Calculated properties

crystal  case  functional  remark  shortest Mg-Mg bond length in the cluster [angstrom]  min. distance to a surface nitrogen atom [angstrom]  net atomic charge summed over the cluster, Bader method [e]  net spin magnetisation of the cluster by Hirshfeld partitioning [μ_B]  adhesion energy of the cluster to the support, without cluster relaxation energy (positive = attractive) [eV]
3-atom Mg cluster on β-Si3N4(10-10) with 4.5 NH2 and 4.5 NH per nm²  lowest flat-lying form  r2SCAN+rVV10  the flat form isn't level  3.04  2.16  0.32  0.1  1.61